Calculated properties

A two-dimensional crystal of In₃Se₄ in R3̄m (N = 2 layers) was studied in PBEsol+D3(BJ), where its density of states within about 0.2 eV of the Fermi level equals 0.176 states/eV per atom.

The (11-20) surface of TaCrGaC in P-3m1 (6.0 Å film) was studied in r2SCAN meta-GGA, where its density of states within about 0.2 eV of the Fermi level equals 0.433 states/eV per atom, its spin polarisation near the Fermi level equals 37.32 % and its largest spin moment on one atom equals 2.567 μB.

full-Heusler HfNi₂Sn was studied in r2SCAN meta-GGA, where its density of states within about 0.2 eV of the Fermi level equals 0.494 states/eV per atom and its mean Fermi velocity equals 4.196 10⁵ m/s.

Within r2SCAN meta-GGA, a ScTiNi₂(110) slab in P4/mmm (4.3 Å slab) is found to have a density of states within about 0.2 eV of the Fermi level of 0.986 states/eV per atom.